Formula & System & Method & Remark & Result \\
\hline
α-cristobalite SiO2(101) slab bearing 4.9 single silanols (≡Si-OH) per square nanometer of surface & band of the Si-O stretch of OH bonded to Si (mixed with the bend of OH bonded to Si; motion of the slab's own bonds; one mode per cell) at the reacting site after the step O-MoOCl3* + H2S → O-MoOCl2(SH)* + HCl (earlier: MoOCl4 binds at O-H and loses Cl as HCl), cell area 1.6 nm² & PBEsol & not checked against measurements; the product may have lower forms; rough, from few k-points & infrared intensity (per cell, summed over both in-plane directions) 16 km/mol \\
Si(001)-2×1 surface without adsorbates & band of the scissor of GeH2 bonded to Ge (mixed with the scissor of GeH2 bonded to two Ge; one mode per cell) at the reacting site after the step Ge2H6(g) → Ge2H5* + H* (at the two atoms of one dimer (bare Si and bare Ge)), cell area 2.4 nm² & PBEsol & not checked against measurements; the product may have lower forms; rough, from few k-points & infrared intensity (per cell, summed over both in-plane directions) 210 km/mol \\
amorphous InGaZnO4 with 6.9 OH per nm² & band of the bend of OH bonded to Ga (one mode per cell) at the reacting site before the step O-Si(SiCl3)Cl2* + H2O → O-Si(SiCl3)Cl(OH)* + HCl (earlier: Si2Cl6 binds at O-H and loses Cl as HCl; SiCl3 = trichlorosilyl), 1.2 nm² cell & PBEsol & not checked against measurements; one small patch, and a learned potential made the glass; rough, from few k-points & infrared intensity (per cell, summed over both in-plane directions) 97 km/mol \\
β-Si3N4(0001) with 6.0 NH2/nm² and 6.0 NH/nm² & band of the N-H stretch of hydrogen-bonded NH2 bonded to Hf and Si (the higher in wavenumber of 2 such; one mode per cell) at the reacting site before the step N-H* + N-Hf(NH2)3* → (N)2Hf(NH2)2* + NH3 (earlier: HfCl4 binds at N-H and loses Cl as HCl, then NH3 replaces the grafted group's Cl with NH2, releasing HCl (three times)), cell area 1.5 nm² & rev-vdW-DF2 & not checked against measurements & infrared intensity (per cell, field normal to the surface) 27 km/mol \\
bare Ru(0001) & band of the rock of CH3 bonded to Si (the lower in wavenumber of 2 such; 3 modes per cell) at the reacting site after the step SiMe3* → SiMe2* + Me* (earlier: SiMe3(NMe2) dissociates at its bond to NMe2), 1.0 nm² cell & rev-vdW-DF2 & not checked against measurements; the product may have lower forms & infrared intensity (per cell, field normal to the surface) 9.3 km/mol \\
uncovered (111) face of iridium & band of the rock of CH3 bonded to C (mixed with the wag of CH2 bonded to C and Ir; the 2nd highest in wavenumber of 3 such; 2 modes per cell) at the reacting site after the step ZnEt* → Zn* + Et* (earlier: ZnEt2 dissociates at its bond to Et), cell area 1.0 nm² & r²SCAN+rVV10 & not checked against measurements; noisy force constants; the product may have lower forms & infrared intensity (per cell, field normal to the surface) 2.6 km/mol \\
hydroxylated α-Al2O3(0001) slab bearing 15.3 bridging OH per square nanometer of surface & band of the bend of OH bonded to two Al (the 3rd highest in wavenumber of 3 such; 4 modes per cell) at the reacting site after the step O-H* + O-MoF5* → (O)2MoF4* + HF (earlier: MoF6 binds at O-H and loses F as HF), cell area 1.4 nm² & PBEsol & not checked against measurements; the product may have lower forms & infrared intensity (per cell, field normal to the surface) 100 km/mol \\